transition-state theory on r2SCAN+rVV10 predicts that the reaction O-H* + RuCpEt(CO)2 → O-RuEt(CO)2* + CpH (RuCpEt(CO)2 = dicarbonyl(cyclopentadienyl)(ethyl)ruthenium) on TiN(111) covered by a complete O layer continuing the N sublattice, with H on one third of the O atoms (0.93 nm² supercell, gas pressure 10 Pa) (remark: this method missed its lab check on sticking probabilities; from a constrained structure, not a true saddle; with estimated vibrations) has a log10 of the net rate per site in s⁻¹, ignoring competing reactions (150 °C) of -11.6, a log10 of the net rate per site in s⁻¹, ignoring competing reactions (250 °C) of -9.9, a log10 of the net rate per site in s⁻¹, ignoring competing reactions (350 °C) of -8.7 and a log10 of the net rate per site in s⁻¹, ignoring competing reactions (450 °C) of -7.8. transition-state theory on optB88-vdW//r2SCAN+rVV10 predicts that the reaction [C5H4N]* + Hf(OtBu)4 → OtBu* + [C5H4N]Hf(OtBu)3* (Hf(OtBu)4 = tetrakis(tert-butoxo)hafnium) at a full inhibitor layer of pyridine (bound by pyridine → C5H4N* + ½ H2; 4.7 per nm²), less one molecule per cell, on clean Cu(111) (1.48 nm² supercell, gas pressure 10 Pa) (remark: not checked against measurements; a surface atom is drawn up, over an unknown barrier; from a constrained structure, not a true saddle; the final products' energy is unknown; with estimated vibrations) has a log10 of the net rate per site in s⁻¹, ignoring competing reactions (150 °C) of -23.7, a log10 of the net rate per site in s⁻¹, ignoring competing reactions (250 °C) of -20.0 and a log10 of the net rate per site in s⁻¹, ignoring competing reactions (350 °C) of -17.5. transition-state theory on optB88-vdW//r2SCAN+rVV10 predicts that the reaction Ru(EtCp)2 → C14H17Ru* + H* (by C-H scission; Ru(EtCp)2 = bis(ethylcyclopentadienyl)ruthenium) at a full inhibitor layer of acetylacetone (enol) (bound by Hacac → C5H7O2* + ½ H2; 2.7 per nm²), less one molecule per cell, on clean W(110) (1.48 nm² supercell, gas pressure 10 Pa) (remark: not checked against measurements; a spectator ligand has slipped on or left its metal; assumes that the H is carried off; with estimated vibrations) has a log10 of the net rate per site in s⁻¹, ignoring competing reactions (150 °C) of 4.2, a log10 of the net rate per site in s⁻¹, ignoring competing reactions (250 °C) of 4.1 and a log10 of the net rate per site in s⁻¹, ignoring competing reactions (350 °C) of 4.1. transition-state theory on HSE06-D3(BJ)//r2SCAN+rVV10 predicts that the reaction [C11H19O2]* + Ru(EtCp)2 → EtCp* + [C11H19O2]Ru(EtCp) (Ru(EtCp)2 = bis(ethylcyclopentadienyl)ruthenium) at a full inhibitor layer of 2,2,6,6-tetramethyl-3,5-heptanedione (enol) (bound by Hthd + OH* → C11H19O2* + H2O; 1.4 per nm²) on amorphous SiO2 surface with an OH density of 4.1 nm⁻² (1.45 nm² supercell, gas pressure 10 Pa) (remark: not checked against measurements; a structure isn't fully relaxed; from a constrained structure, not a true saddle; one patch of a glass that a learned potential made; the final products' energy is unknown; the reference layer relaxed to a lower form; the slab has a lower form; with estimated vibrations) has a log10 of the net rate per site in s⁻¹, ignoring competing reactions (150 °C) of -97.6, a log10 of the net rate per site in s⁻¹, ignoring competing reactions (250 °C) of -79.6 and a log10 of the net rate per site in s⁻¹, ignoring competing reactions (350 °C) of -67.3. transition-state theory on rev-vdW-DF2//r2SCAN+rVV10 predicts that the reaction O-H* + HfCl4 → O-HfCl3* + HCl at a full inhibitor layer of pyrrole (bound by pyrrole + OH* → C4H4N* + H2O; 3.3 per nm²) on amorphous HfO2 surface with an OH density of 6.7 nm⁻² (1.19 nm² supercell, gas pressure 10 Pa) (remark: not checked against measurements; from a constrained structure, not a true saddle; one patch of a glass that a learned potential made; the true top may be higher; with estimated vibrations) has a log10 of the net rate per site in s⁻¹, ignoring competing reactions (150 °C) of -5.3, a log10 of the net rate per site in s⁻¹, ignoring competing reactions (250 °C) of -4.5 and a log10 of the net rate per site in s⁻¹, ignoring competing reactions (350 °C) of -4.0. transition-state theory on r2SCAN+rVV10 predicts that the reaction O-H* + MoCl5 → O-MoCl4* + HCl at a full inhibitor layer of butylphosphonic acid (bound by BuPO3H2 + OH* → PC4H10O3* + H2O; 5.4 per nm²), less one molecule per cell, on amorphous Al2O3 surface with an OH density of 7.2 nm⁻² (1.11 nm² supercell, gas pressure 10 Pa) (remark: not checked against measurements; from a constrained structure, not a true saddle; one patch of a glass that a learned potential made; the reference layer relaxed to a lower form; the slab has a lower form; the true top may be higher; with estimated vibrations) has a log10 of the net rate per site in s⁻¹, ignoring competing reactions (250 °C) of -14.5, a log10 of the net rate per site in s⁻¹, ignoring competing reactions (400 °C) of -11.8 and a log10 of the net rate per site in s⁻¹, ignoring competing reactions (550 °C) of -10.1. transition-state theory on HSE06-D3(BJ)//r2SCAN+rVV10 predicts that the reaction B2H6 → B2H5* + H* on bare Si0.5Ge0.5(100), with buckled dimers (p(2×2)) (1.22 nm² cell, gas at 10 Pa) (remark: r2SCAN+rVV10 missed its lab check on sticking probabilities; a by-product's leaving isn't counted; a lower path may exist; one random arrangement of the alloy; other bonds change too; the product can fall back, so it assumes a further step that takes 1 s) has a log10 of the net rate per site in s⁻¹, ignoring competing reactions (150 °C) of 4.1, a log10 of the net rate per site in s⁻¹, ignoring competing reactions (250 °C) of 1.8, a log10 of the net rate per site in s⁻¹, ignoring competing reactions (350 °C) of -0.3 and a log10 of the net rate per site in s⁻¹, ignoring competing reactions (450 °C) of -1.8. transition-state theory on optB88-vdW//r2SCAN+rVV10 gives the reaction N-H* + MoCl5 → N-MoCl4* + HCl at a full inhibitor layer of 1,2,4-triazole (bound by triazole + NH2* → C2H2N3* + NH3; 3.4 per nm²) on NH2/NH-terminated amorphous Si3N4 (4.3 NH2/nm², 4.3 NH/nm²) (1.16 nm² supercell, gas pressure 10 Pa) (remark: not checked against measurements; its edge-sharing tetrahedra may be unusually reactive; one patch of a glass that a learned potential made; the slab has a lower form; with estimated vibrations) a log10 of the net rate per site in s⁻¹, ignoring competing reactions (250 °C) of -15.9, a log10 of the net rate per site in s⁻¹, ignoring competing reactions (400 °C) of -12.7 and a log10 of the net rate per site in s⁻¹, ignoring competing reactions (550 °C) of -10.7.